First-principles data

formula	symmetry	functional	result
Sr3Al2Si2	Immm	PBEsol	B0 46 GPa
MgK6O4	P6_3mc, hexagonal	r2SCAN+rVV10	computed E_gap 2.20 eV
B2 YAu	Pm-3m	r2SCAN+rVV10	charge-current spin polarization Pj (majority spin positive) 0.00 %; rms Fermi velocity 7.44 10⁵ m/s; min. plasma freq. over all directions 5.64 eV; resistivity scaling figure of merit ρ0 × λ 11.9 10⁻¹⁶ Ω m²; best-axis ρλ product 11.9 10⁻¹⁶ Ω m²; ρ0λ along the worst transport axis 11.9 10⁻¹⁶ Ω m²
ZnSc2S	Cmcm, orthorhombic	r2SCAN	mass per unit volume 4.21 g/cm3; formation energy ΔEcp relative to the most competing phases 21 meV/atom; cohesive energy 4.36 eV per atom; DOS at EF 0.58 per eV per atom